Within r2SCAN, an O atom (bonded to 1 In, 1 Ga and 1 Zn; 3.02 Å from the defect) at an O vacancy (charge 0; the missing O was bonded to 1 In and 3 Zn; nearest metals Zn at 1.7 Å, Zn at 1.9 Å, In at 2.0 Å, Zn at 2.5 Å and Ga at 3.5 Å) in amorphous InGaZnO4 (remark: such values missed their lab check; a learned potential made the glass; it may ionize in a larger cell; the sign means little, as η is near 1) is found to have a NQCC C_Q for ¹⁷O of 5.30 MHz and an EFG asymmetry parameter η of 0.97.